Calculated properties

Within MACE-MPA-0 (machine-learned potential), a Fe dopant on a Ga site in zinc-blende gallium monoarsenide (space group F-43m) (on 1 of 16 sublattice sites) is found to have a substitution energy E_sub of 1.48 eV.

FeB-type titanium monosilicide(1 0 0) surface (space group Pnma) (slab thickness = 9.8 Å) was studied in DFT-PBE, where its specific surface energy equals 2.33 J/m^2.

Al₂B₃N₂P₃ (space group Cm) was studied in DFT (LDA), where its E_f equals -0.52 eV atom⁻¹.

The neutral Ge vacancy (4-fold site) in Ge₄N₄OS (space group Cm) (supercell size: 30 atoms) was studied in DFT (LDA), where its total spin magnetic moment of the cell equals 4 μB.